Calculated properties

[r2SCAN+rVV10] Th2InSb (space group Fm-3m, No. 225), (321) face: work function = 3.50 eV
[r2SCAN+U] CuCoO2 (space group P42/mmc, No. 131): bulk modulus = 150 GPa